crystal  case  method  remark  result
aqueous cleavage of the Si-Ge bond of SiH-Ge at a corner of a ten-atom cage cut from silicon and capped with H, as on a (111) face, with Si elsewhere (a cluster model of SiGe) by HF  3 added explicit waters, c(etchant) = 1 mol/L, along the associative path  ωB97M-V/SMD//B3LYP-D4  this method missed its lab check; rough, as its top isn't a saddle; ωB97M-V's barriers for Ge and SiGe are far above those from measured etch rates  free energy of activation ΔG_act (25 °C, max. rise from reactants or any prior minimum) 111.9 kJ/mol; log10(k_Eyring/s⁻¹) per bond at 25 °C with 1 mol/L etchant -6.8; log_10 of the second-order transition-state theory rate constant per bond in M⁻¹ s⁻¹ (25 °C, dilute limit) -6.8
cleavage of the Si–Si bond in the Si cluster model SiH2(SiH3)-SiH3 by aqueous OH⁻  2 added explicit waters, c(etchant) = 1 mol/L, along the associative path  DLPNO-CCSD(T)/CBS//B3LYP-D4 plus ωB97M-V/SMD solvation  this method missed its lab check  free energy of activation ΔG_act (25 °C, max. rise from reactants or any prior minimum) 43.8 kJ/mol; log10(k_Eyring/s⁻¹) per bond at 25 °C with 1 mol/L etchant 5.1
wet-etch step in which aqueous OH⁻ breaks the Si-H bond of the silicon model cluster Si(SiH3)3-H  no explicit water beyond the model, etchant concentration 1 mol·L⁻¹, associative mechanism  LC-ωPBE-D3(BJ)/SMD//B3LYP-D4  this method missed its lab check; with so few waters the barrier may be far off  free energy of activation ΔG_act (25 °C, max. rise from reactants or any prior minimum) 38.4 kJ/mol; log10(k_Eyring/s⁻¹) per bond at 25 °C with 1 mol/L etchant 6.1
Si–N bond scission by aqueous HF/H3PO4 in the SiN_x model cluster Si(OH)2F-NHSiH3  reactants plus 3 explicit H2O, preformed etchant complex conc. 1 M, associative mechanism  ωB97M-V/SMD//B3LYP-D4  this method missed its lab check; ωB97M-V's Si-N barriers are far below those from measured etch rates  free energy of activation ΔG_act (25 °C, max. rise from reactants or any prior minimum) 50.7 kJ/mol; base-10 logarithm of the per-bond Eyring rate in s⁻¹ at 25 °C and a pre-associated etchant concentration of 1 mol L⁻¹ 3.9